DFT results

| Formula | Symmetry | System | Theory | Result |
|---|---|---|---|---|
| GaAlS3 | R3m, No. 160 | - | HSE06 | calculated band gap Eg 3.13 eV |
| Li4Ba2Cu11 | P-3m1, No. 164 | - | r²SCAN+rVV10 | mass density 5.04 g/cc; energy relative to the most stable decomposition products 26 meV atom⁻¹; atomization energy per atom 3.30 eV/atom; density of states at the Fermi level 0.40 per eV per atom |
| YB3O6 (yttrium metaborate) | P-1, No. 2 | (001) surface | r²SCAN+rVV10 | IP 7.96 eV |
| Sc7N9 | P4/mmm, No. 123 | - | r2SCAN | mass density 3.76 g/cc; atomization energy per atom 6.28 eV/atom |
| V4Au2C3 | R-3m, No. 166 | - | r2SCAN | total magnetic moment per atom 0.00 μB/atom |
| Ba3Sc2WO9 | P-3m1, No. 164 | ion: H, by: interstitial, directions: 1 | a learned potential (on structures that it relaxed and DFT didn't) | Em (H_i, lowest-barrier path, MLIP) 0.36 eV |
| Hf4N | P-3m1, No. 164 | - | r2SCAN | shear elastic modulus 66 GPa; E-modulus 172 GPa |
| WSb2O8 | Cmcm, No. 63 | - | r²SCAN+rVV10 | ΔHf -1.68 eV/atom |
| NbMnCo2 | Imm2 | - | r2SCAN | ΔHf -0.07 eV/atom |
| K3GePo3 | C2/c, No. 15 | H interstitial (H_i) | r²SCAN+rVV10, against HSE06's band edges | donor level below the CBM 0.30 eV; EA − EV 1.01 eV; deepest defect level measured from the nearest band edge 0.30 eV |
| YSbSe2 | R-3m, No. 166 | - | r²SCAN+rVV10 | calculated band gap Eg 0.00 eV |
| Ba2O(O2) | C2/m | - | r²SCAN+rVV10 | total magnetic moment per atom 0.00 μB/atom |
| BiFeF4 | P4/nnc, No. 126 | - | r2SCAN | ΔHf -2.15 eV/atom |
| BaSr3In2O6Cl2 | P21, No. 4 | - | r2SCAN | volume per atom 17.9 Å^3/atom |
| CaNdAlTiO6 | Pc, No. 7 | - | r2SCAN | volume per atom 10.9 Å^3/atom |
| Na2Ca6Mn8Si15H3O42(BO3) | P1 | - | r²SCAN+U | highest magnetic moment on any atom 4.25 μB; magnetization 0.00 T; ferromagnetic stabilization energy relative to the lowest competing magnetic order -9 meV per magnetic atom |